Q: What does WC give for the (110) face of 3C-GaP (5.8 Å slab)?
A: The electron affinity is 4.95 eV.
In the lab, the (110) surface of GaP (F-43m) shows an electron affinity of 3.45 eV (single crystal, (110) face, cleaved surface, approximate preliminary value, photoemission).

Q: What does PBE give for ZnSiN₂ (P2₁/c, #14)?
A: The shear modulus (Hill average) is 87.19 GPa, the Young's modulus (Hill average) is 223.6 GPa, the highest zone-centre vibration of the computed cell is 887.9 cm⁻¹, the Poisson's ratio (Hill average) is 0.282, the longitudinal speed of sound in a polycrystal is 7.965 km/s and the transverse speed of sound in a polycrystal is 4.387 km/s.